{"formula": "a-InGaZnO (In:Ga:Zn = 1:2:1)", "case": "Zn atom (bonded to 4 O; 3.44 Å from the defect) (the higher in shift of 2 such) at interstitial H (charge -1; as H on metal; nearest metals Ga at 1.6 Å, In at 2.1 Å, Zn at 2.9 Å, Zn at 3.4 Å and Zn at 3.4 Å)", "xc": "r2SCAN", "remark": "not checked against measurements; a learned potential made the glass; usually not the lowest form at this charge; includes a lasting rearrangement of the glass; without the cell's charged background, about 0.2 eV higher per unit of positive charge; with the core hole its sign may differ", "initial-state Zn 1s binding-energy shift (relative to its element's mean in the defect-free film) [eV]": 0.28, "initial-state Zn 1s binding-energy shift (relative to the same atom without the defect) [eV]": -0.05}
{"formula": "amorphous Ga-Zn-O with Ga:Zn = 1:5", "case": "O atom (of those within 4 Å) whose 1s level changes most at an O vacancy (charge +2)", "xc": "r²SCAN with half a core hole", "remark": "such values missed their lab check; a learned potential made the glass; some sites include a lasting rearrangement of the glass", "shift of the centroid of the O K-edge absorption (relative to the same atom without the defect, mean over 29 sites) [eV]": -0.03, "shift of the centroid of the O K-edge absorption (relative to the same atom without the defect, lowest of 29 sites) [eV]": -0.36, "shift of the centroid of the O K-edge absorption (relative to the same atom without the defect, highest of 29 sites) [eV]": 0.41, "scatter (1σ) of the shift of the centroid of the O K-edge absorption (over 29 sites) [eV]": 0.20, "shift of the centroid of the O K-edge absorption (relative to the same atom without the defect, mean over the 5 sites where it's bonded to 1 Ga and 2 Zn) [eV]": 0.05, "shift of the centroid of the O K-edge absorption (relative to the same atom without the defect, mean over the 12 sites where it's bonded to 1 Ga and 3 Zn) [eV]": -0.04}
{"formula": "the aqueous cleavage of the Si-O bond of Si(OH)3-OH by water (helped by acetic acid)", "case": "3 further explicit waters, etchant at 1 mol/L, associative path", "xc": "LC-ωPBE-D3(BJ)/SMD//B3LYP-D4", "remark": "this method missed its lab check", "Gibbs energy of the reactant complex relative to the separated reactants (25 °C) [kJ/mol]": 13.2, "Gibbs energy of the first transition state relative to the separated reactants (Si-O forms and 2 H transfers, 25 °C) [kJ/mol]": 66.9, "Gibbs energy of the intermediate relative to the separated reactants (adduct, 25 °C) [kJ/mol]": 53.7, "Gibbs energy of the second transition state relative to the separated reactants (Si-O breaks, 25 °C) [kJ/mol]": 57.1, "Gibbs energy of the product complex relative to the separated reactants (25 °C) [kJ/mol]": 15.1}
{"formula": "additional O atom in a-Pd80Si20", "case": "mean value for the set of cells", "xc": "r²SCAN on a learned potential's geometries", "remark": "a learned potential made the glass; too high, as those sites weren't relaxed in DFT", "median energy of its other sites above the most stable [eV]": 0.93}
{"formula": "cubic ruthenium monoaluminide", "sg": "Pm-3m", "case": "randomly placed Ru atoms on Al sites, defect concentration 6% on the Al sublattice, 2.8 per 100 sites overall, FM starting configuration", "xc": "LDA on PBEsol geometries", "density of states at the Fermi level [states/(eV atom)]": 0.82}
{"formula": "amorphous Ga-Zn oxide (Ga:Zn = 1:1)", "case": "Zn atom (neighbours O at 1.95, 1.95 and 2.04 Å; H at 1.59 Å; nearest metal Zn at 2.98 Å; 1.59 Å from the defect) at interstitial H (charge -1; as H on metal; nearest metals Zn at 1.6 Å, Ga at 2.1 Å, Ga at 2.4 Å, Zn at 3.0 Å and Zn at 3.1 Å)", "xc": "r²SCAN ΔSCF", "remark": "not checked against measurements; a learned potential made the glass; usually not the lowest form at this charge; without the cell's charged background, about 0.2 eV higher per unit of positive charge", "core-level Zn 2p binding-energy shift (relative to its element's mean in the defect-free film) [eV]": -0.40}
{"formula": "bare wurtzite ZnO(10-10)", "case": "ordered monolayer of the phosphonic acid C6H7O3P (R-PO(OH)2 → RPO3H* + H*, R = phenyl, H* on a surface anion), 2.98 molecules per nm², 1 per cell", "xc": "BEEF-vdW on rev-vdW-DF2 geometries", "remark": "not checked against measurements", "reaction energy per molecule (from the uncoated surface and the gas, negative if favourable) [eV]": -3.17}
{"formula": "Cl-adsorbed Au(111) (θ = 4.6 Cl/nm², initially adsorbate-free surface)", "case": "simulation cell with a 0.87 nm² cross-section parallel to the surface", "xc": "r²SCAN+rVV10", "mean Bader charge (added Cl bonded to 3 Au, in an fcc hollow) [e]": -0.41, "mean Cl-Au bond length (added Cl bonded to 3 Au, in an fcc hollow) [Å]": 2.647}
{"formula": "the gas-phase dissociative ionization e⁻ + MoCl5(py) → MoCl4(py) + Cl⁺ + 2 e⁻", "case": "py: pyridine", "xc": "PBE0-D3(BJ)//ωB97X-D3(BJ)", "remark": "not checked against measurements", "thermochemical threshold energy at 0 K [eV]": 14.83}
{"formula": "Si(111) with a single bromine atom chemisorbed on each first-layer silicon atom", "case": "etch step (*Si)3SiBr + HCl(g) → (*Si)2SiBrCl + *SiH (HCl breaking the Si-Si back bond), computational cell spanning 1.15 nm² in the surface plane", "xc": "transition-state theory on r²SCAN+rVV10", "remark": "this method missed its lab check on barriers", "log10 of the rate of crossing the barrier in s⁻¹ (from the gas at 1 Torr, per free site, 25 °C)": -57.5, "log10 of the rate of crossing the barrier in s⁻¹ (from the gas at 1 Torr, per free site, 250 °C)": -31.9, "log10 of the rate of crossing the barrier in s⁻¹ (from the gas at 1 Torr, per free site, 600 °C)": -18.2, "log10 of the rate constant of crossing the barrier in s⁻¹ (from the adsorbed state, 25 °C)": -51.7, "log10 of the rate constant of crossing the barrier in s⁻¹ (from the adsorbed state, 250 °C)": -25.1}
{"formula": "Si0.5Ge0.5(100)-(2×1), with one Cl on each dimer atom", "case": "etch step H(g) → H (on the site's own Ge), with the surface's Ge-Si and Ge-Cl parted, and Si-Cl formed (the first reaction of H• near the Ge-Si back bond of (*Si)GeCl3; once the site has reacted with 2 Cl2), at a site where one Ge atom starts bonded to Cl at 2.17, Cl at 2.17, Cl at 2.17, Si at 2.52 Å, 1.22 nm² cell", "xc": "rev-vdW-DF2//r²SCAN+rVV10", "remark": "r2SCAN+rVV10 missed its lab check on barriers; another bond may react more easily; includes the strain of a crowded layer; its electronic state is in doubt; one random arrangement of the alloy; semilocal DFT tends to lower or remove radicals' barriers; the path was followed in a higher electronic state", "reverse barrier [eV]": 1.92}
{"formula": "a-InGaZnO (In:Ga:Zn = 2:1:3)", "case": "O atom (bonded to 1 In, 1 Ga and 1 Zn; 3.81 Å from the defect) at an O vacancy (charge 0; the missing O was bonded to 3 In and 1 Zn; nearest metals Zn at 1.9 Å, In at 1.9 Å, In at 2.1 Å, In at 2.3 Å and Ga at 3.3 Å)", "xc": "HSE06 on r²SCAN geometries", "remark": "such values missed their lab check; a learned potential made the glass", "quadrupole coupling C_Q of ¹⁷O [MHz]": 5.26}
{"formula": "(0001)-oriented wurtzite Al0.67Sc0.33N between shorted (110)-oriented molybdenum electrodes", "case": "8 cation planes thick, ordered alloy with zigzag chains of the rarer cation, bcc Mo strained to fit the film, abrupt single-domain model, with Ru in place of the metal of the electrode's first plane at its top interface, at the top electrode", "xc": "RPBE on r²SCAN+rVV10 geometries", "remark": "the same calculation in r2SCAN+rVV10 missed its lab check; an electrode reconstructed; includes any change in the interface's bonding", "change in the electron barrier on polarization switching (pointing away from the electrode minus toward it) [eV]": 0.22}
{"formula": "monoclinic hafnium(IV) oxide", "case": "W_Hf-C_O pair, charge +1, spin 1/2, on the O site with 4 Hf at a mean 2.20 Å, about C1 symmetry, nucleus: O with 3 Hf at 2.15 to 2.27 Å, 1 W at 2.20 Å, 1 C at 2.44 Å and 1 O at 2.44 Å, 2.44 Å from the atom with the most spin", "xc": "HSE06", "remark": "this charge is never the stable one", "net p spin on the atom (in its PAW sphere) [electrons]": 0.076}
{"formula": "tetragonal (P42/nmc) HfO2 with Sc on 3.12% of the cation sites and V on 3.12% of the cation sites", "case": "stress-free, one quasi-random Hf30ScVO64 cell", "xc": "PBEsol", "remark": "the same calculation in r2SCAN+rVV10 missed its lab check", "energy relative to the polar Pca21 phase [meV per formula unit]": 43.3}
{"formula": "gaseous Al(nPr)Cl", "case": "name: chloro(propyl)aluminium", "xc": "G0W0@ωB97X-D3(BJ)//ωB97X-D3(BJ)", "remark": "not checked against measurements", "binding energy of occupied level 1 (counted from the highest, with levels of like energy grouped) [eV]": 7.9, "binding energy of occupied level 2 (counted from the highest, with levels of like energy grouped) [eV]": 10.4, "binding energy of occupied level 3 (counted from the highest, with levels of like energy grouped) [eV]": 11.1, "binding energy of occupied level 4 (counted from the highest, with levels of like energy grouped) [eV]": 11.8, "binding energy of occupied level 5 (counted from the highest, with levels of like energy grouped) [eV]": 12.4, "binding energy of occupied level 6 (counted from the highest, with levels of like energy grouped) [eV]": 12.4}